DFT results

Calculations on P<sub>2</sub>S<sub>3</sub> (Pnma) with rev-vdW-DF2 yield a volume per atom of 20.0 Å³/atom.
With r²SCAN, we obtain for Ta2Nb2VN5 (P-6m2) (-3% biaxial strain in the (0001) plane) an electronic density of states near the Fermi level (within about 0.2 eV) of 0.045 states/eV per atom, an E(ε) − E(0) of 49.86 meV per atom and an average in-plane stress (tensile positive) of -26.52 GPa.
With rVV10, we obtain for CsCl-type CoSi (alternating spin-up and spin-down (110) planes) a volume per atom of 10.8 Å³/atom.
Calculations on TaVIr<sub>6</sub> (P-6m2) with MACE-MPA-0 (machine-learned potential) yield a volume per atom of 14.6 Å³/atom.
With r²SCAN, we obtain for VIr<sub>4</sub>Fe<sub>3</sub> (I4/mmm) (remark: not the ground state; doubtful) a bulk modulus K of 244 GPa.
Calculations on Cs<sub>3</sub>InF<sub>4</sub> (R3m) with EV93 yield an orientationally averaged effective hole mass (harmonic average) of 3.306 m_e.
With PBEsol+DMFT, we obtain for LaRh2O6 (P-31m) (+2.4% biaxial strain in the (10-10) plane) a largest long-lived d-shell local moment in the paramagnetic state of 0.609 μ_B, a largest instantaneous d-electron local moment of 1.506 μ_B and an effective mass enhancement of 1.536.
With r²SCAN, we obtain for HfTaNb<sub>4</sub>B<sub>8</sub> (C2/m) (under biaxial strain of +2.25% in the (001) plane) a unit cell dimension a of 4.684 Å, a cell parameter along the b axis of 14.43 Å, a length of lattice vector c of 4.544 Å, a density ρ of 8.854 g/cc, an average nearest-neighbour interatomic distance of 2.096 Å and a shortest Ta–neighbor distance in the first coordination shell of 2.455 Å.
With r²SCAN, we obtain for NiV<sub>2</sub>Si<sub>2</sub> (P4/mbm) a density ρ of 5.788 g/cc, an average nearest-neighbour interatomic distance of 2.345 Å, a unit cell dimension a of 5.967 Å, a length of lattice vector c of 3.493 Å and a mean distance d<sub>avg</sub> of the 4 nearest atoms from the Ni site of 2.317 Å.
Calculations on chalcopyrite ZnSiAs2 (I-42d) (-2.4% biaxial strain in the (110) plane) with evGW0@r2SCAN yield a calculated band-gap energy of 1.46 eV. In experiments on unstrained ZnSiAs2 (I-42d), the band gap is 1.74 eV.
With mBEEF, we obtain for AuAsSe (P2<sub>1</sub>/m) (under an applied pressure of 6 GPa) (remark: doubtful) an electronic density of states near the Fermi level (within about 0.2 eV) of 0.338 states/eV per atom.
With HSE06, we obtain for La3CuPbS7 (P63) a calculated band-gap energy of 1.83 eV.
With LDA, we obtain for CrCu2Pd (Fm-3m) (remark: not the ground state) an electronic density of states near the Fermi level (within about 0.2 eV) of 1.162 states/eV per atom, a mean carrier speed at the Fermi energy of 2.394 10⁵ m/s, a spin polarization ratio near the Fermi energy of 49.12 % and a largest atomic spin magnetic moment of 2.898 μ_B.
With PBEsol, we obtain for Sr<sub>2</sub>RhZn (Amm2) a volume per atom of 27.2 Å³/atom.
With LDA, we obtain for rock-salt ZnPo an electronic density of states near the Fermi level (within about 0.2 eV) of 0.588 states/eV per atom, a mean carrier speed at the Fermi energy of 7.443 10⁵ m/s, an isotropic shear modulus μ (Hill approximation) of 22.35 GPa, an E<sub>Hill</sub> of 59.85 GPa, a Poisson's ratio ν<sub>H</sub> in the Hill approximation of 0.339 and a polycrystalline longitudinal sound velocity of 3.138 km/s.
Calculations on Zr<sub>2</sub>N<sub>2</sub>Te (Immm) (under biaxial strain of +2% in the (001) plane) with PBEsol yield a median energy of optical excitations of 3.549 eV, an E(ε) − E(0) of 10.97 meV per atom and an average in-plane stress (tensile positive) of 4.582 GPa.